Calculated properties

Compound  Symmetry  Case  Theory  Result
Zr2Hf2S7Se  Cm  at 8 GPa  HSE06  calculated lowest direct band-gap energy E_dir 0.601 eV
InGaAl5Sb7  R3m  -  HSE06  calculated lowest direct band-gap energy E_dir 0.995 eV; G_H 31.57 GPa; Young's modulus E in the Hill approximation 79.22 GPa; elastic constant C11 101.0 GPa; elastic constant C12 32.79 GPa; elastic constant C13 27.31 GPa
Ga7As6Sb  R3m  +3% biaxial strain in the (0001) plane, other dimensions held  HSE06  calculated lowest direct band-gap energy E_dir 0.204 eV
Zr2Hf2PtSe10  P3m1  -  HSE06  calculated lowest direct band-gap energy E_dir 1.499 eV
InGaAlN3  P3m1  -  PBEsol  calculated lowest direct band-gap energy E_dir 0.780 eV
4H-Ge  -  +3% uniaxial strain along [0001]  HSE06  calculated lowest direct band-gap energy E_dir 0.214 eV
Ca4AsSe2Cl  I4/mmm  -  HSE06  calculated lowest direct band-gap energy E_dir 2.341 eV; G_H 30.57 GPa; Young's modulus E in the Hill approximation 74.55 GPa; elastic constant C11 108.1 GPa; elastic constant C12 19.59 GPa; elastic constant C13 18.88 GPa
Cs2La2SSe3  P3m1  -  B3LYP  calculated lowest direct band-gap energy E_dir 3.835 eV